DFT results

r2SCAN + Boltzmann transport with a constant relaxation time gives pyrite-type CuSe2 (r2SCAN-relaxed structure) (remark: this method missed its lab check on Hall coefficients for a constant mean free path) an ordinary RH at 295 K (low-field limit, negative if electron-like) of 3.44 ×10⁻¹⁰ m³/C.
HSE06 + Boltzmann transport with a constant relaxation time predicts that cubic Y4PtGa12 [Im-3m] (r2SCAN-relaxed structure) (remark: the same calculation in r2SCAN missed its lab check on Hall coefficients for a constant mean free path) has an ordinary RH at 295 K (low-field limit, negative if electron-like) of 5.25 ×10⁻¹⁰ m³/C.
r2SCAN + Boltzmann transport with a constant mean free path gives Y2CdGe2 [P4/mbm] (r2SCAN structure) (remark: this method missed its lab check; a component's sign depends on the scattering that is assumed) a normal Hall coefficient at 295 K (low field along a, negative for n-type conduction) of -2.99 ×10⁻¹⁰ m³/C, a normal Hall coefficient at 295 K in a weak magnetic field parallel to c (negative for n-type conduction) of 21.7 ×10⁻¹⁰ m³/C and an orientation-averaged normal Hall coefficient at 295 K (low field, negative for n-type conduction) of 5.23 ×10⁻¹⁰ m³/C.
PBEsol + Boltzmann transport with a constant relaxation time gives L21 YAg2In (r2SCAN-relaxed structure) (remark: the same calculation in r2SCAN missed its lab check on Hall coefficients for a constant mean free path; the mean Hall coefficient's sign depends on the scattering that is assumed) an ordinary RH at 295 K (low-field limit, negative if electron-like) of -0.196 ×10⁻¹⁰ m³/C.
r2SCAN + Boltzmann transport with a constant relaxation time gives tetragonal SrSnP [P4/nmm] (r2SCAN-relaxed structure) (remark: this method missed its lab check on Hall coefficients for a constant mean free path; without dispersion, so weakly bound layers or chains may lie too far apart; so anisotropic that a polycrystal's value can lie far from the mean) a normal Hall coefficient at 295 K (low field along a, negative for n-type conduction) of -6.04 ×10⁻¹⁰ m³/C, a normal Hall coefficient at 295 K in a weak magnetic field parallel to c (negative for n-type conduction) of -2.80 ×10⁻¹⁰ m³/C and an orientation-averaged normal Hall coefficient at 295 K (low field, negative for n-type conduction) of -4.96 ×10⁻¹⁰ m³/C.
PBEsol + Boltzmann transport with a constant relaxation time predicts that hexagonal SrNi3Ge2 [P63/mmc] (r2SCAN-relaxed structure) (remark: the same calculation in r2SCAN missed its lab check on Hall coefficients for a constant mean free path; so anisotropic that a polycrystal's value can lie far from the mean) has a normal Hall coefficient at 295 K (low field along a, negative for n-type conduction) of 2.31 ×10⁻¹⁰ m³/C, a normal Hall coefficient at 295 K in a weak magnetic field parallel to c (negative for n-type conduction) of 1.06 ×10⁻¹⁰ m³/C and an orientation-averaged normal Hall coefficient at 295 K (low field, negative for n-type conduction) of 1.89 ×10⁻¹⁰ m³/C.
r2SCAN + Boltzmann transport with electron-phonon scattering predicts that orthorhombic LiIr3 [Imm2] (axes a < c < b) (remark: this method missed its lab check on Hall coefficients for a constant mean free path) has a normal Hall coefficient at 295 K (low field along a, negative for n-type conduction) of 2.60 ×10⁻¹⁰ m³/C, an ordinary Hall coefficient R0 at 295 K in a weak field parallel to b (negative for electron-like carriers) of 1.37 ×10⁻¹⁰ m³/C, a normal Hall coefficient at 295 K in a weak magnetic field parallel to c (negative for n-type conduction) of 2.89 ×10⁻¹⁰ m³/C, an orientation-averaged normal Hall coefficient at 295 K (low field, negative for n-type conduction) of 2.29 ×10⁻¹⁰ m³/C and a phonon-limited Hall mobility at 295 K from direction-averaged transport coefficients of 16 cm2/V·s.
LAK + Boltzmann transport with a constant relaxation time predicts that tetragonal Hf2PdH2 [I4/mmm] (r2SCAN-relaxed structure) (remark: the same calculation in r2SCAN missed its lab check on Hall coefficients for a constant mean free path; a component's sign depends on the scattering that is assumed) has a normal Hall coefficient at 295 K (low field along a, negative for n-type conduction) of -0.855 ×10⁻¹⁰ m³/C, a normal Hall coefficient at 295 K in a weak magnetic field parallel to c (negative for n-type conduction) of 0.583 ×10⁻¹⁰ m³/C and an orientation-averaged normal Hall coefficient at 295 K (low field, negative for n-type conduction) of -0.376 ×10⁻¹⁰ m³/C.
r2SCAN with spin–orbit coupling + Boltzmann transport with a constant relaxation time predicts that cubic LaRu4Sb12 [Im-3] (r2SCAN-relaxed structure) (remark: the same calculation in r2SCAN missed its lab check on Hall coefficients for a constant mean free path) has an ordinary RH at 295 K (low-field limit, negative if electron-like) of 20.5 ×10⁻¹⁰ m³/C.
r2SCAN with spin–orbit coupling + Boltzmann transport with a constant mean free path predicts that orthorhombic ordered Mg0.5Cd0.5 [Pmma] (r²SCAN geometry, b < a < c setting) (remark: the same calculation in r2SCAN missed its lab check) has a normal Hall coefficient at 295 K (low field along a, negative for n-type conduction) of 2.13 ×10⁻¹⁰ m³/C, an ordinary Hall coefficient R0 at 295 K in a weak field parallel to b (negative for electron-like carriers) of 1.17 ×10⁻¹⁰ m³/C, a normal Hall coefficient at 295 K in a weak magnetic field parallel to c (negative for n-type conduction) of 2.36 ×10⁻¹⁰ m³/C and an orientation-averaged normal Hall coefficient at 295 K (low field, negative for n-type conduction) of 1.88 ×10⁻¹⁰ m³/C.
r2SCAN with spin–orbit coupling + Boltzmann transport with a constant relaxation time predicts that BaPd2P4 [I4/mmm] (r2SCAN structure) (remark: the same calculation in r2SCAN missed its lab check on Hall coefficients for a constant mean free path) has a normal Hall coefficient at 295 K (low field along a, negative for n-type conduction) of 3.54 ×10⁻¹⁰ m³/C, a normal Hall coefficient at 295 K in a weak magnetic field parallel to c (negative for n-type conduction) of 14.4 ×10⁻¹⁰ m³/C and an orientation-averaged normal Hall coefficient at 295 K (low field, negative for n-type conduction) of 7.14 ×10⁻¹⁰ m³/C.
r2SCAN + Boltzmann transport with a constant relaxation time gives CuS2 [Pnnm] (r2SCAN structure, axes c < a < b) (remark: this method missed its lab check on Hall coefficients for a constant mean free path) a normal Hall coefficient at 295 K (low field along a, negative for n-type conduction) of 1.70 ×10⁻¹⁰ m³/C, an ordinary Hall coefficient R0 at 295 K in a weak field parallel to b (negative for electron-like carriers) of 2.05 ×10⁻¹⁰ m³/C, a normal Hall coefficient at 295 K in a weak magnetic field parallel to c (negative for n-type conduction) of 2.90 ×10⁻¹⁰ m³/C and an orientation-averaged normal Hall coefficient at 295 K (low field, negative for n-type conduction) of 2.22 ×10⁻¹⁰ m³/C.